Computed values

r²SCAN run on Pd₃In (space group Pm3̄m, no. 221), +1.5% biaxial strain in (111), no Poisson relaxation (remark: without LO-TO splitting) finished: maximum zone-center phonon frequency (no LO-TO splitting) = 181 cm-1
DFT-LDA run on BeO (space group P42/mnm), +4.5% uniaxial strain along [100], other dimensions held finished: E_strain = 14.41 meV atom⁻¹, uniaxial stress (+ tensile, − compressive) = 14.98 GPa
mBEEF run on LuSc₂AlO₆ (space group R3, no. 146) (remark: doubtful: the cell isn't fully relaxed) finished: cell volume per atom = 11.4 Å³ per atom
MS-PBEl run on BaRuRhP₂ (space group I4̄m2, no. 119) finished: density of electronic states g(E) within roughly 0.2 eV on either side of the Fermi level = 0.328 states/eV per atom
PBEsol+D3 run on Ga₂SSe₂ (space group Imm2, no. 44) finished: average electron effective mass = 0.16 m_e
PET-OMat-S (machine-learned potential) run on Ta2W3CN4 (space group P-6m2) finished: VRH shear modulus G = 146.1 GPa, VRH-averaged elastic modulus E = 382.6 GPa, second-order elastic constant C11 = 580.0 GPa, second-order elastic constant C12 = 187.8 GPa, second-order elastic constant C13 = 222.2 GPa, second-order elastic constant C33 = 594.9 GPa
EAM (force field) run on Ni₂Cu₂Al (space group I4/mmm, no. 139), (001) biaxial strain, ε = -1% (remark: without LO-TO splitting) finished: maximum zone-center phonon frequency (no LO-TO splitting) = 283 cm-1
HSE run on K₂PbF₂Cl₂ (space group I4/mmm, no. 139) (remark: without LO-TO splitting) finished: maximum zone-center phonon frequency (no LO-TO splitting) = 197 cm-1